Simulation summary

Formula	System	Functional	Remark	Result
the reaction cyclo[C(CH2CH3)CCHCHCH]* → cyclo[C(CHCH3)CCHCHCH]* + H* on Ru(10-15)	-	harmonic transition-state theory on RPBE//rev-vdW-DF2	-	log10 of the forward rate constant in s⁻¹ (200 °C) 8.4; log10 of the forward rate constant in s⁻¹ (300 °C) 9.2; log10 of the forward rate constant in s⁻¹ (400 °C) 9.8; log10 of the backward rate constant in s⁻¹ (300 °C, per site at unit coverages) 6.4
MoOI3* → MoOI2* + I* on Mo(110) precovered with 14.3 Si/nm²	supercell area of 1.12 nm²	harmonic transition-state theory on rev-vdW-DF2	this method missed its lab check on clean surfaces' barriers	log10 of the forward rate constant in s⁻¹ (200 °C) 7.6; log10 of the forward rate constant in s⁻¹ (300 °C) 8.4; log10 of the forward rate constant in s⁻¹ (400 °C) 8.9